Calculated properties

We ran r2SCAN on TiNb2C2 in C2/c and found that its E_f is -0.70 eV per atom.